{"compound": "Ba4O3S", "space_group": "P-43m", "method": "B1WC", "calculated bandgap [eV]": 3.6}
{"compound": "K2ZrTaN6", "space_group": "P4/mmm", "system": "P4/mmm order with 67% unlike pairs", "method": "optB88-vdW", "calculated bandgap [eV]": 0.0}
{"compound": "Ge2NiRuSm", "space_group": "I-4m2", "system": "external pressure of 3 GPa", "method": "DFT-r2SCAN", "density of states within about 0.2 eV of the Fermi energy [states/eV per atom]": 1.190, "spin polarisation of the electronic states near the Fermi level [%]": 65.50, "largest single-site spin moment (m_max) [μ_B]": 5.522}
{"compound": "Au2Se3Si", "space_group": "Cc", "method": "DFT-r2SCAN", "G_Hill [GPa]": 14.35, "Young's modulus (Voigt–Reuss–Hill average) [GPa]": 34.35, "ν (Hill average)": 0.197, "aggregate compressional wave velocity VP [km s⁻¹]": 2.284, "S-wave velocity of the polycrystalline material [km s⁻¹]": 1.403}
{"compound": "Fe3CoAl4", "space_group": "P4/mmm", "system": "at 8 GPa", "method": "PBEsol+DMFT", "largest paramagnetic-state d-shell local moment at long times [μ_B]": 0.525, "maximum instantaneous local moment of a d shell [μ_B]": 1.682, "mass enhancement m*/m": 1.630}
{"compound": "cubic CaO3V", "method": "LDA (VWN)", "total magnetic moment per atom [Bohr magnetons per atom]": 0.0}
{"compound": "Co4Ga3Ni", "space_group": "P4/mmm", "method": "PET-OMat-S (machine-learned potential)", "G_Hill [GPa]": 60.75, "Young's modulus (Voigt–Reuss–Hill average) [GPa]": 163.1, "elastic constant C11 [GPa]": 199.6, "elastic constant C12 [GPa]": 162.8, "elastic constant C13 [GPa]": 152.5, "elastic constant C33 [GPa]": 216.6}
{"compound": "GdGe2MnRu", "space_group": "I-4m2", "system": "biaxial ε∥ = +3%, (001) plane", "method": "DFT-PBEsol", "density of states within about 0.2 eV of the Fermi energy [states/eV per atom]": 0.396, "spin polarisation of the electronic states near the Fermi level [%]": -23.33, "largest single-site spin moment (m_max) [μ_B]": 6.820, "elastic strain energy [meV/atom]": 18.76, "mean in-plane stress σ∥ (positive = tensile) [GPa]": 5.700}
{"compound": "Br6CdSbTl", "space_group": "P312", "method": "DFT (LDA)", "remark": "doubtful: it includes the strain energy of another functional's geometry", "E_f [eV per atom]": -1.0}
{"compound": "Cl6KTc", "space_group": "R-3m", "method": "PET-MAD-S 1.6 (machine-learned potential)", "elastic constant C44 [GPa]": 8.28, "ν (Hill average)": 0.355, "aggregate compressional wave velocity VP [km s⁻¹]": 3.085, "S-wave velocity of the polycrystalline material [km s⁻¹]": 1.462, "ΘD (elastic) [K]": 165.5}
{"compound": "C4TeS5", "space_group": "Pc", "system": "at 2 GPa", "method": "r2SCAN+D3(BJ)", "ρ [g/cc]": 3.068, "mean nearest-neighbour (NN) spacing [Å]": 1.665, "avg. 1NN shell distance (Te site) [Å]": 2.031}
{"compound": "CoPd2Pt", "space_group": "I-4m2", "system": "constrained to the CoPtNi2 lattice", "method": "DFT-r2SCAN", "remark": "doubtful", "density of states within about 0.2 eV of the Fermi energy [states/eV per atom]": 0.821, "mean Fermi velocity ⟨vF⟩ [10⁵ m/s]": 3.910}